With r²SCAN, we obtain for Y₂Fe₆Co₉Al₂ (space group R3̄m) a density of 7.20 g/cm³, an energy above competing phases of 126 meV/atom, a cohesive energy of 4.67 eV/atom and a states at Fermi level of 0.59 per eV per atom.
Calculations on RbAuF₂ (space group I4/mcm) with r²SCAN yield an electronic permittivity by r2SCAN of 3.13.
Calculations on Tb6Co2Ga (space group Immm) with r²SCAN (remark: 4f moments left out) yield a largest atomic moment of 1.01 μB, a magnetisation of 0.00 T, a size of the spin polarisation at Fermi level of 0.0 % and a lead of parallel spins over the best other order of -6 meV per magnetic atom.
Calculations on MnInAlSe4 (space group I-4) with HSE06 yield a calculated band gap of 2.52 eV.